Simulation summary

G₀W₀@r2SCAN run on Ba2Ti6O [P-3m1], start: r²SCAN finished: G0W0 quasiparticle lifetime of electrons 2 eV above the Fermi level = 3.1 fs, G0W0 electron inelastic mean free path at 2 eV = 0.4 nm, inelastic lifetime τ of 2 eV holes in the G0W0 approximation = 1.4 fs, inelastic scattering length of holes at 2 eV in the G0W0 approximation = 0.3 nm, G0W0 electron inelastic mean free path at 5 eV = 0.2 nm
G₀W₀@r2SCAN run on MgCu4Sb2 [P4/mmm] finished: G0W0 quasiparticle lifetime of electrons 2 eV above the Fermi level = 11.9 fs, G0W0 electron inelastic mean free path at 2 eV = 10.4 nm, G0W0 electron inelastic mean free path at 5 eV = 3.2 nm, inelastic lifetime τ of 2 eV holes in the G0W0 approximation = 12.0 fs, inelastic scattering length of holes at 2 eV in the G0W0 approximation = 7.1 nm
G₀W₀@r2SCAN run on Ta5CN4 [Amm2], start: r²SCAN finished: G0W0 quasiparticle lifetime of electrons 2 eV above the Fermi level = 11.5 fs, G0W0 electron inelastic mean free path at 2 eV = 6.3 nm, inelastic lifetime τ of 2 eV holes in the G0W0 approximation = 3.4 fs, inelastic scattering length of holes at 2 eV in the G0W0 approximation = 1.2 nm, G0W0 electron inelastic mean free path at 5 eV = 1.1 nm
G₀W₀@r2SCAN run on Pt2Ag4Zn [I4/mmm] finished: G0W0 quasiparticle lifetime of electrons 2 eV above the Fermi level = 11.7 fs, G0W0 electron inelastic mean free path at 2 eV = 13.9 nm, G0W0 electron inelastic mean free path at 5 eV = 3.2 nm, inelastic lifetime τ of 2 eV holes in the G0W0 approximation = 6.7 fs, inelastic scattering length of holes at 2 eV in the G0W0 approximation = 1.9 nm
G₀W₀@r2SCAN run on In4Sn [R-3m], start: r²SCAN finished: G0W0 quasiparticle lifetime of electrons 2 eV above the Fermi level = 11.0 fs, G0W0 electron inelastic mean free path at 2 eV = 16.0 nm, inelastic lifetime τ of 2 eV holes in the G0W0 approximation = 13.2 fs, inelastic scattering length of holes at 2 eV in the G0W0 approximation = 16.0 nm, G0W0 electron inelastic mean free path at 5 eV = 3.1 nm
G₀W₀@r2SCAN run on MgCu4As2 [R-3m] finished: G0W0 quasiparticle lifetime of electrons 2 eV above the Fermi level = 11.8 fs, G0W0 electron inelastic mean free path at 2 eV = 7.9 nm, G0W0 electron inelastic mean free path at 5 eV = 2.5 nm, inelastic lifetime τ of 2 eV holes in the G0W0 approximation = 9.7 fs, inelastic scattering length of holes at 2 eV in the G0W0 approximation = 3.1 nm
G₀W₀@r2SCAN run on Zr5BrCl3 [P3m1], start: r²SCAN finished: G0W0 quasiparticle lifetime of electrons 2 eV above the Fermi level = 4.4 fs, G0W0 electron inelastic mean free path at 2 eV = 1.7 nm, inelastic lifetime τ of 2 eV holes in the G0W0 approximation = 4.8 fs, inelastic scattering length of holes at 2 eV in the G0W0 approximation = 0.6 nm, G0W0 electron inelastic mean free path at 5 eV = 0.4 nm
G₀W₀@r2SCAN run on ZnAl4 [R-3m] finished: G0W0 quasiparticle lifetime of electrons 2 eV above the Fermi level = 16.1 fs, G0W0 electron inelastic mean free path at 2 eV = 23.4 nm, G0W0 electron inelastic mean free path at 5 eV = 4.7 nm, inelastic lifetime τ of 2 eV holes in the G0W0 approximation = 11.3 fs, inelastic scattering length of holes at 2 eV in the G0W0 approximation = 14.3 nm
G₀W₀@r2SCAN run on β1-Cu3Al finished: G0W0 quasiparticle lifetime of electrons 2 eV above the Fermi level = 18.9 fs, G0W0 electron inelastic mean free path at 2 eV = 22.0 nm, G0W0 electron inelastic mean free path at 5 eV = 4.9 nm, inelastic lifetime τ of 2 eV holes in the G0W0 approximation = 21.2 fs, inelastic scattering length of holes at 2 eV in the G0W0 approximation = 8.7 nm
G₀W₀@r2SCAN run on Hf2Ge3 [Pmmn], start: r²SCAN finished: G0W0 quasiparticle lifetime of electrons 2 eV above the Fermi level = 12.9 fs, G0W0 electron inelastic mean free path at 2 eV = 6.0 nm, inelastic lifetime τ of 2 eV holes in the G0W0 approximation = 12.5 fs, inelastic scattering length of holes at 2 eV in the G0W0 approximation = 5.4 nm, G0W0 electron inelastic mean free path at 5 eV = 1.0 nm
G₀W₀@r2SCAN run on Lu3HfN4 [Cmmm], start: r²SCAN finished: G0W0 quasiparticle lifetime of electrons 2 eV above the Fermi level = 8.0 fs, G0W0 electron inelastic mean free path at 2 eV = 6.2 nm, G0W0 electron inelastic mean free path at 5 eV = 1.7 nm
G₀W₀@r2SCAN run on TiNiSb [F-43m], start: r²SCAN finished: G0W0 quasiparticle lifetime of electrons 2 eV above the Fermi level = 1.3 fs, G0W0 electron inelastic mean free path at 2 eV = 0.7 nm, inelastic lifetime τ of 2 eV holes in the G0W0 approximation = 9.2 fs, inelastic scattering length of holes at 2 eV in the G0W0 approximation = 2.4 nm, G0W0 electron inelastic mean free path at 5 eV = 0.9 nm
G₀W₀@r2SCAN run on TiTaC2 [P4/mmm] finished: G0W0 quasiparticle lifetime of electrons 2 eV above the Fermi level = 7.7 fs, G0W0 electron inelastic mean free path at 2 eV = 3.4 nm, G0W0 electron inelastic mean free path at 5 eV = 1.3 nm, inelastic lifetime τ of 2 eV holes in the G0W0 approximation = 14.1 fs, inelastic scattering length of holes at 2 eV in the G0W0 approximation = 10.9 nm
G₀W₀@r2SCAN run on Ir2B3 [P63/mmc] finished: G0W0 quasiparticle lifetime of electrons 2 eV above the Fermi level = 8.5 fs, G0W0 electron inelastic mean free path at 2 eV = 5.5 nm, G0W0 electron inelastic mean free path at 5 eV = 1.5 nm, inelastic lifetime τ of 2 eV holes in the G0W0 approximation = 6.8 fs, inelastic scattering length of holes at 2 eV in the G0W0 approximation = 4.0 nm
G₀W₀@r2SCAN run on Bi3Po4 [R-3m], start: r²SCAN finished: G0W0 quasiparticle lifetime of electrons 2 eV above the Fermi level = 5.7 fs, G0W0 electron inelastic mean free path at 2 eV = 4.8 nm, inelastic lifetime τ of 2 eV holes in the G0W0 approximation = 11.7 fs, inelastic scattering length of holes at 2 eV in the G0W0 approximation = 10.9 nm, G0W0 electron inelastic mean free path at 5 eV = 2.9 nm
G₀W₀@r2SCAN run on SnSb2 [P-3m1] finished: G0W0 quasiparticle lifetime of electrons 2 eV above the Fermi level = 8.7 fs, G0W0 electron inelastic mean free path at 2 eV = 12.1 nm, G0W0 electron inelastic mean free path at 5 eV = 3.5 nm, inelastic lifetime τ of 2 eV holes in the G0W0 approximation = 8.8 fs, inelastic scattering length of holes at 2 eV in the G0W0 approximation = 9.0 nm
G₀W₀@r2SCAN run on Cu5Te4 [P4mm], start: r²SCAN finished: G0W0 quasiparticle lifetime of electrons 2 eV above the Fermi level = 11.6 fs, G0W0 electron inelastic mean free path at 2 eV = 6.8 nm, inelastic lifetime τ of 2 eV holes in the G0W0 approximation = 4.4 fs, inelastic scattering length of holes at 2 eV in the G0W0 approximation = 0.8 nm, G0W0 electron inelastic mean free path at 5 eV = 1.4 nm
G₀W₀@r2SCAN run on HfTa3C4 [Pm-3m] finished: G0W0 quasiparticle lifetime of electrons 2 eV above the Fermi level = 10.2 fs, G0W0 electron inelastic mean free path at 2 eV = 7.6 nm, G0W0 electron inelastic mean free path at 5 eV = 1.4 nm, inelastic lifetime τ of 2 eV holes in the G0W0 approximation = 14.7 fs, inelastic scattering length of holes at 2 eV in the G0W0 approximation = 10.6 nm
G₀W₀@r2SCAN run on Li2CuGe [F-43m] finished: G0W0 quasiparticle lifetime of electrons 2 eV above the Fermi level = 4.7 fs, G0W0 electron inelastic mean free path at 2 eV = 3.3 nm, G0W0 electron inelastic mean free path at 5 eV = 2.9 nm, inelastic lifetime τ of 2 eV holes in the G0W0 approximation = 5.3 fs, inelastic scattering length of holes at 2 eV in the G0W0 approximation = 2.7 nm
G₀W₀@r2SCAN run on ScHfTe3 [R-3] finished: G0W0 quasiparticle lifetime of electrons 2 eV above the Fermi level = 2.2 fs, G0W0 electron inelastic mean free path at 2 eV = 0.3 nm, G0W0 electron inelastic mean free path at 5 eV = 0.8 nm, inelastic lifetime τ of 2 eV holes in the G0W0 approximation = 7.7 fs, inelastic scattering length of holes at 2 eV in the G0W0 approximation = 2.9 nm
G₀W₀@r2SCAN run on Cu2BN [R3m] finished: G0W0 quasiparticle lifetime of electrons 2 eV above the Fermi level = 5.3 fs, G0W0 electron inelastic mean free path at 2 eV = 4.5 nm, G0W0 electron inelastic mean free path at 5 eV = 1.4 nm, inelastic lifetime τ of 2 eV holes in the G0W0 approximation = 23.3 fs, inelastic scattering length of holes at 2 eV in the G0W0 approximation = 2.9 nm
G₀W₀@r2SCAN run on NbAu4 [I4/mmm] finished: G0W0 quasiparticle lifetime of electrons 2 eV above the Fermi level = 5.9 fs, G0W0 electron inelastic mean free path at 2 eV = 3.4 nm, G0W0 electron inelastic mean free path at 5 eV = 1.5 nm, inelastic lifetime τ of 2 eV holes in the G0W0 approximation = 10.7 fs, inelastic scattering length of holes at 2 eV in the G0W0 approximation = 3.9 nm
G₀W₀@r2SCAN run on Mg2IrSn [P63/mmc] finished: G0W0 quasiparticle lifetime of electrons 2 eV above the Fermi level = 8.2 fs, G0W0 electron inelastic mean free path at 2 eV = 5.3 nm, G0W0 electron inelastic mean free path at 5 eV = 2.1 nm, inelastic lifetime τ of 2 eV holes in the G0W0 approximation = 6.3 fs, inelastic scattering length of holes at 2 eV in the G0W0 approximation = 1.5 nm
G₀W₀@r2SCAN run on La4Te3I2 [P-3m1], start: r²SCAN finished: G0W0 quasiparticle lifetime of electrons 2 eV above the Fermi level = 2.3 fs, G0W0 electron inelastic mean free path at 2 eV = 0.2 nm, G0W0 electron inelastic mean free path at 5 eV = 0.4 nm
G₀W₀@r2SCAN run on beta-brass (CuZn) [Pm-3m] finished: G0W0 quasiparticle lifetime of electrons 2 eV above the Fermi level = 20.6 fs, G0W0 electron inelastic mean free path at 2 eV = 26.1 nm, G0W0 electron inelastic mean free path at 5 eV = 6.6 nm, inelastic lifetime τ of 2 eV holes in the G0W0 approximation = 14.1 fs, inelastic scattering length of holes at 2 eV in the G0W0 approximation = 9.8 nm
G₀W₀@r2SCAN run on NiAs-type IrSn finished: G0W0 quasiparticle lifetime of electrons 2 eV above the Fermi level = 9.8 fs, G0W0 electron inelastic mean free path at 2 eV = 9.4 nm, G0W0 electron inelastic mean free path at 5 eV = 2.8 nm, inelastic lifetime τ of 2 eV holes in the G0W0 approximation = 5.4 fs, inelastic scattering length of holes at 2 eV in the G0W0 approximation = 1.7 nm
G₀W₀@r2SCAN run on hexagonal Sb2Te [P-3m1], start: r²SCAN finished: G0W0 quasiparticle lifetime of electrons 2 eV above the Fermi level = 12.9 fs, G0W0 electron inelastic mean free path at 2 eV = 9.9 nm, inelastic lifetime τ of 2 eV holes in the G0W0 approximation = 19.2 fs, inelastic scattering length of holes at 2 eV in the G0W0 approximation = 14.4 nm, G0W0 electron inelastic mean free path at 5 eV = 1.9 nm
G₀W₀@r2SCAN run on Mg2SnN [P63/mmc] finished: G0W0 quasiparticle lifetime of electrons 2 eV above the Fermi level = 7.1 fs, G0W0 electron inelastic mean free path at 2 eV = 11.7 nm, G0W0 electron inelastic mean free path at 5 eV = 2.0 nm, inelastic lifetime τ of 2 eV holes in the G0W0 approximation = 4.9 fs, inelastic scattering length of holes at 2 eV in the G0W0 approximation = 2.7 nm
G₀W₀@r2SCAN run on PtC [Fm-3m] finished: G0W0 quasiparticle lifetime of electrons 2 eV above the Fermi level = 4.9 fs, G0W0 electron inelastic mean free path at 2 eV = 6.3 nm, G0W0 electron inelastic mean free path at 5 eV = 0.9 nm, inelastic lifetime τ of 2 eV holes in the G0W0 approximation = 6.2 fs, inelastic scattering length of holes at 2 eV in the G0W0 approximation = 2.0 nm
G₀W₀@r2SCAN run on Y4SbTe3 [Pm-3m], start: r²SCAN finished: G0W0 quasiparticle lifetime of electrons 2 eV above the Fermi level = 3.3 fs, G0W0 electron inelastic mean free path at 2 eV = 1.1 nm, inelastic lifetime τ of 2 eV holes in the G0W0 approximation = 11.4 fs, inelastic scattering length of holes at 2 eV in the G0W0 approximation = 4.6 nm, G0W0 electron inelastic mean free path at 5 eV = 0.7 nm
G₀W₀@r2SCAN run on PtSi2 [Cmce] finished: G0W0 quasiparticle lifetime of electrons 2 eV above the Fermi level = 14.6 fs, G0W0 electron inelastic mean free path at 2 eV = 10.1 nm, G0W0 electron inelastic mean free path at 5 eV = 2.6 nm, inelastic lifetime τ of 2 eV holes in the G0W0 approximation = 13.9 fs, inelastic scattering length of holes at 2 eV in the G0W0 approximation = 8.4 nm
G₀W₀@r2SCAN run on CuSb2 [Fm-3m] finished: G0W0 quasiparticle lifetime of electrons 2 eV above the Fermi level = 10.5 fs, G0W0 electron inelastic mean free path at 2 eV = 13.8 nm, G0W0 electron inelastic mean free path at 5 eV = 2.8 nm, inelastic lifetime τ of 2 eV holes in the G0W0 approximation = 12.8 fs, inelastic scattering length of holes at 2 eV in the G0W0 approximation = 10.5 nm